Calculated properties

HgZnO2 in No. 166 by HSE -> bulk modulus in HSE06 111 GPa, shear modulus in HSE06 22 GPa, Young's modulus in HSE06 62 GPa
Ba2CaSeO6 in No. 225 by HSE -> bulk modulus in HSE06 121 GPa, shear modulus in HSE06 73 GPa, Young's modulus in HSE06 182 GPa
wurtzite ZnO in P63mc by HSE -> bulk modulus in HSE06 145 GPa, shear modulus in HSE06 47 GPa, Young's modulus in HSE06 127 GPa [observed: bulk modulus 142.6 GPa (zincite, single crystal, 298 K, adiabatic, constant electric field), shear modulus 44.2 GPa (zincite, polycrystal, 298 K, 99% dense, ultrasonic interferometry), Young's modulus 123.5 GPa (ceramic, pore-free)]
SrZnO2 (strontium zinc oxide) in No. 62 by HSE -> bulk modulus in HSE06 100 GPa, shear modulus in HSE06 55 GPa, Young's modulus in HSE06 140 GPa
ScNbNi2Sn2 in No. 122 by HSE -> bulk modulus in HSE06 133 GPa, shear modulus in HSE06 79 GPa, Young's modulus in HSE06 199 GPa
double perovskite Ca2ScTaO6 by HSE -> bulk modulus in HSE06 168 GPa, shear modulus in HSE06 99 GPa, Young's modulus in HSE06 249 GPa